layered LiCrO2 (R-3m) by DFT (r2SCAN) => magnetic moment 0.00 μB/atom